Computed values

[r2SCAN] Br2H12Sr7 (P-6): dω/dP of the highest-frequency phonon = 24.1 cm-1/GPa, mode Grüneisen parameter γ(ω_max) = 0.88, min. Grüneisen γ (modes ≥ 50 cm-1) = 0.69, B0 = 39 GPa
[r²SCAN+U] MgNi2O4 (I41/a): dω/dP of the highest-frequency phonon = 5.2 cm-1/GPa, mode Grüneisen parameter γ(ω_max) = 1.38, min. Grüneisen γ (modes ≥ 50 cm-1) = 0.04, B0 = 177 GPa
[r2SCAN] CaB5O7F3 (Cmc21): dω/dP of the highest-frequency phonon = 2.2 cm-1/GPa, mode Grüneisen parameter γ(ω_max) = 0.07, B0 = 46 GPa
[r2SCAN] Mn3Pd5 (Cmmm): dω/dP of the highest-frequency phonon = 3.1 cm-1/GPa, mode Grüneisen parameter γ(ω_max) = 2.08, min. Grüneisen γ (modes ≥ 50 cm-1) = 1.6, B0 = 149 GPa
[r2SCAN] Ba4GeP (P4/mmm): dω/dP of the highest-frequency phonon = 11.3 cm-1/GPa, mode Grüneisen parameter γ(ω_max) = 1.66, min. Grüneisen γ (modes ≥ 50 cm-1) = -0.8, B0 = 27 GPa
[r2SCAN] AsGePZn (I212121): dω/dP of the highest-frequency phonon = 6.3 cm-1/GPa, mode Grüneisen parameter γ(ω_max) = 1.34, min. Grüneisen γ (modes ≥ 50 cm-1) = -0.9, B0 = 77 GPa
[r²SCAN+rVV10] In8SbAs7 (F-43m): dω/dP of the highest-frequency phonon = 5.5 cm-1/GPa, mode Grüneisen parameter γ(ω_max) = 1.47, min. Grüneisen γ (modes ≥ 50 cm-1) = -2.1, B0 = 58 GPa
[r²SCAN+rVV10] YBi2Cu2O4Se2 (I4/mmm): dω/dP of the highest-frequency phonon = 4.7 cm-1/GPa, mode Grüneisen parameter γ(ω_max) = 0.62, min. Grüneisen γ (modes ≥ 50 cm-1) = 0.48, B0 = 72 GPa